Computed values

PBE0-D3(BJ) on r²SCAN+rVV10 geometries predicts that the reaction Si-O + CH3OH → Si-OCH3 + H-O of one molecule with one Si-O bond in amorphous Zn2SiO4 (at one 1.62 Å bond picked as typical, with the attacked Si bonded to 4 O, and the leaving O to 1 Si and 2 Zn at angles of 120° and 141° to the bond) (remark: a learned potential made the glass; leaves out any barrier to the bond's final parting) has a calculated HOMO–LUMO gap of the transition-state cell at Γ of 4.39 eV.
r²SCAN+rVV10 predicts that the reaction S-S + HCl → S-Cl + H-S of one molecule with one S-S bond in GeS₂ (amorphous) (at a single 2.05 Å bond chosen to give a low transition state, with the attacked S bonded to 1 S and 1 Ge and the departing S bonded to 1 S and 1 Ge at 100° to the bond) (remark: a learned potential made the glass; the attacked bond doesn't fully break) has a calculated Γ-point electronic gap of the cell in the reaction's final state of 1.86 eV.